Simulation summary

Compound & Space group & System & Theory & Result \\
\hline
monoclinic FeSc$_2$CrN$_4$ & C2, No. 5 & - & HSE06 hybrid DFT & computed bandgap energy 1.6 eV \\
tetragonal Tl$_2$AuAsSe$_4$ & I$\bar{4}$2m, No. 121 & - & r2SCAN+rVV10 & atomic volume 26 A^3/atom \\
YZrTaO6 & C2/c & - & r2SCAN meta-GGA & mass per unit volume 6.66 g cm⁻³; energy above the convex hull of competing phases 99 meV/atom; cohesive energy (E$_{coh}$) 7.39 eV/atom \\
CsRbV2H6 & P-6m2 & species: H2O & r2SCAN+rVV10 & −ΔE$_{rxn}$ for H$_2$O uptake 1.45 eV per molecule; H$_2$O uptake by weight in the first reaction step 14.7 % \\